{"compound": "Y4CS3", "space_group": "I4/mmm", "method": "PET-OMat-S (machine-learned potential)", "c44 [GPa]": 42.30, "polycrystalline Poisson's ratio ν (Hill average)": 0.237, "longitudinal sound velocity v_l (polycrystalline) [km/s]": 6.039, "S-wave velocity of the polycrystalline material [km/s]": 3.546, "θ_D from elastic constants [K]": 429.8}
{"compound": "Pt2AgGa2", "space_group": "P4/mbm", "method": "PET-MAD-S 1.6 (machine-learned potential)", "c44 [GPa]": 32.44, "polycrystalline Poisson's ratio ν (Hill average)": 0.371, "longitudinal sound velocity v_l (polycrystalline) [km/s]": 3.795, "S-wave velocity of the polycrystalline material [km/s]": 1.717, "θ_D from elastic constants [K]": 229.7}